Simulation summary

LiFeCl6 (space group P-1, no. 2) by PET-OMat-S (machine-learned potential) -> Debye temperature from elastic constants 176.6 K
NiO (space group P42/mmc, no. 131) by PET-OMAD-S (machine-learned potential) -> bulk modulus B0 203 GPa [measured: NiO (Fm-3m): bulk modulus = 191 GPa]
CaMg2Sb2 (space group P-3m1), +2% biaxial strain in the (0001) plane by GLLB-SC -> mh* (harmonic average over directions) 0.255 m₀
pyrite-type CdO2, biaxially strained by -3.6% in the (110) plane by r²SCAN+D3(BJ) -> lowest zone-centre optic mode frequency (negative when imaginary) 68.20 cm⁻¹, mean electronic dielectric constant ε∞ 3.904, orientationally averaged refractive index in the long-wavelength limit 1.976
Ti2Si2TeSe (space group P4mm), on the lattice of Zr2Si2TeSe by DFT (r2SCAN) (remark: doubtful: a control may not isolate what it is meant to, or may not be quite as described) -> N(E) within ~0.2 eV of EF 0.282 states/eV per atom
Mg2Y (space group P6/mmm, no. 191) by OFR2 -> N(E) within ~0.2 eV of EF 0.850 states/eV per atom, mean magnitude of the group velocity on the Fermi surface 4.132 10⁵ m/s
VSnSSe3 (space group Cm) by rVV10 (remark: doubtful: it relaxed to a cell whose proportions differ from the given one's by over 8%) -> bulk modulus B0 34 GPa
SrAg2Se2 (space group P-3m1) by evGW0@PBEsol -> computed energy gap 1.31 eV
MnRh2Al3 (space group P4/mmm) by MACE-MPA-0 (machine-learned potential) -> VRH shear modulus G 89.45 GPa, Young's modulus E in the Hill approximation 220.4 GPa, c11 247.9 GPa, c12 99.64 GPa, c13 97.03 GPa, c33 172.2 GPa
TiNb3C4 (space group Pm-3m, no. 221) by DFT (PBEsol) -> volume 10.8 A^3/atom
pyrochlore Ca2Ta2O7, -1.5% strain applied along the [111] axis by MS0 -> computed energy gap 2.52 eV
Zn5Cu4 (space group I4/mmm, no. 139), P = 4 GPa by DFT (PBEsol) -> N(E) within ~0.2 eV of EF 0.216 states/eV per atom